optB88-vdW//rev-vdW-DF2 predicts that Rh(CH2CHCHCH2)Cp adsorbed on Rh(111) precovered with 10.2 O per nm² (1.57 nm² cell) (remark: the same calculation in rev-vdW-DF2 missed its lab check on clean surfaces) has a formation energy (against Rh(CH2CHCHCH2)Cp(g)) of -1.63 eV and a ΔE_ads relative to the clean surface (positive = weaker adsorption) of 1.18 eV. DD-PBE0 on HSE06 geometries gives Be on Al's site next to C on N's site in wurtzite AlN in P63mc (charge -1, spin 1/2, about C3v symmetry, nucleus: Al with 3 N at 1.89 to 1.93 Å and 1 C at 1.90 Å, 1.9 Å from the atom with the most spin, mean of 3 alike) a ²⁷Al quadrupolar coupling constant of -8.88 MHz and a site spin magnetisation (Voronoi-cell integration) of 0.012 electrons. HSE06 on r2SCAN+rVV10 geometries predicts that polar orthorhombic Hf0.5Zr0.5O2 with Ce substituting for 6.25% of the cations ((001) layer, +3% biaxial strain, one quasi-random Hf15Zr15Ce2O64 structure, lowest polarization-inversion path found with no constraint on the path, 32 formula units) has a theoretical electronic band gap (at the transition state) of 3.85 eV. HSE gives the (V_O–Nb_Zr) defect complex in monoclinic ZrO2 (charge -2, spin 1/2, on the O site with 4 Zr at a mean 2.21 Å, about C1 symmetry, nucleus: O with 3 Zr at 2.04 to 2.17 Å, 3.55 Å from the atom with the most spin) an a_iso(¹⁷O) of -6.92 MHz, an anisotropic ¹⁷O hyperfine coupling constant b (A∥ = a + 2b) of -2.81 MHz, a site spin magnetisation (Voronoi-cell integration) of 0.026 electrons, an integrated s spin density inside the atomic PAW sphere of 0.001 electrons and a spin-up minus spin-down p occupation in the atom's PAW sphere of 0.013 electrons.